Calculations on an I-for-Br substitution in Y₃O₄Br in Cmcm (25% I substitution) with r2SCAN meta-GGA yield a computed largest gap near E_F of 5.041 eV and a computed E_gap (HOMO-LUMO) of 5.041 eV. With r2SCAN meta-GGA, we obtain for a neutral native O interstitial in Sr₂CdO₃ in Immm (supercell size: 30 atoms) a computed largest gap near E_F of 2.518 eV and a computed E_gap (HOMO-LUMO) of 2.518 eV. With r2SCAN meta-GGA, we obtain for W substituting for Ta in K4Ta3NbO12 in Im-3m (1 in 6) a computed largest gap near E_F of 1.986 eV and a computed E_gap (HOMO-LUMO) of 0.000 eV. Calculations on Sb substituting for Bi in LuBiO3 in Pnma (25% Sb) with HSE06 hybrid DFT yield a computed largest gap near E_F of 3.900 eV and a computed E_gap (HOMO-LUMO) of 3.900 eV. With rVV10, we obtain for a neutral Se antisite on the Sn site (site 1 of 4) in ZrSn₄S₂Se₈ in P3m1 (supercell size: 45 atoms) a computed largest gap near E_F of 0.364 eV and a computed E_gap (HOMO-LUMO) of 0.364 eV. With HSE06 hybrid DFT, we obtain for Rb substituting for K in KFeO2 in I-42d (1 in 8) a computed largest gap near E_F of 4.602 eV, a computed E_gap (HOMO-LUMO) of 4.602 eV, a net spin magnetization integrated over the cell of 0.000 Bohr magnetons and a maximum site-projected spin moment of 3.868 Bohr magnetons. Calculations on magnesium aluminum oxide spinel with PBEsol+U yield a computed largest gap near E_F of 5.286 eV and a computed E_gap (HOMO-LUMO) of 5.286 eV. Calculations on a Ca-for-Sn substitution in cadmium orthostannate (Cd₂SnO₄) in Pbam (1-in-4 replacement) with r2SCAN0 (remark: doubtful) yield a computed largest gap near E_F of 1.352 eV. Calculations on a Cl-for-At substitution (site 1 of 2) in LaFAt₂ in R3m (1-in-14 replacement) with r2SCAN+D3(BJ) yield a computed largest gap near E_F of 2.527 eV and a computed E_gap (HOMO-LUMO) of 2.527 eV. Calculations on In3GaSb4 in P-4m2 with HSE06 hybrid DFT yield a computed largest gap near E_F of 0.271 eV and a computed E_gap (HOMO-LUMO) of 0.271 eV. With HISS, we obtain for Sn4GeSi3 in Amm2 a computed largest gap near E_F of 0.773 eV and a computed E_gap (HOMO-LUMO) of 0.773 eV. With DFT-LDA, we obtain for a neutral Al-site vacancy (site 2 of 3) in GaAl₇As₄Sb₄ in R3 (supercell size: 32 atoms) a computed largest gap near E_F of 0.251 eV and a computed E_gap (HOMO-LUMO) of 0.000 eV.